Calculated properties

Task: estimate the r2SCAN result for Pt$_3$B (001) [Imm2] (outermost layer B, subsurface 3 Pt).
Answer: work function Φ 5.50 eV

Q: What does r2SCAN give for Y$_4$PdAg$_2$Ga (10-11) [R-3m] (outermost layer Pd, subsurface Y)?
A: The work function Φ is 3.22 eV.

Task: estimate the r2SCAN result for BaGa$_4$ (101) [I4/mmm] (outermost layer Ga, subsurface Ga and Ga).
Answer: work function Φ 4.42 eV

Q: What does r2SCAN give for 6H-BaFeO$_3$ (10-11) [P6$_3$/mmc] (outermost layer BaO, subsurface Ba$_2$O$_5$)?
A: The work function Φ is 3.63 eV.